TlNiAsBr6 (space group P312)
functional: r2SCAN+U+rVV10
electron effective mass m*: 14.00 m_0

Na2PdSiP2 (space group Ibam)
functional: r²SCAN
avg. Bader charge (Na): 0.82 e
avg. Bader charge (Pd): -0.30 e
avg. Bader charge (Si): 1.65 e
avg. Bader charge (P): -1.49 e

Si19Te8 (space group R3c)
functional: r²SCAN
shortest Si–Si distance: 2.35 Å
NN Si–Te separation: 2.59 Å

NaGaBr4 (space group Pnma)
functional: r2SCAN+rVV10
density of states effective mass for electrons: 0.54 m_0
effective density of states in the conduction band at 300 K: 1e+19 per cm³
ΔE to next CB: 0.20 eV
effective mass of a hole (m*_h): 2.9 m_0
valence band DOS mass: 5.5 m_0
effective density of states in the valence band at 300 K: 3.2e+20 per cm³

Ca3Ce2TiP6 (space group C2/m)
functional: r2SCAN + SOC
spin splitting of the valence band: 0.00 meV
VB spin-splitting coefficient α: 0.00 eV Å
SOC-induced conduction-band spin splitting: 0.00 meV
SOC-induced spin-splitting parameter α (conduction band): 0.00 eV Å

NbTeS4 (space group P-1)
functional: HSE
computed energy gap: 1.04 eV

Ba2W2N5 (space group C2/m)
functional: r²SCAN
color coordinate L*: 58
a* coordinate in CIELAB color space: 2
CIE b*: -1
CIELAB chroma: 3

Ba3Ca5 (space group Cmmm)
functional: r²SCAN
elastic tensor component C44: 11.6 GPa
elastic tensor component C55: 14.9 GPa
elastic tensor component C66: 9.8 GPa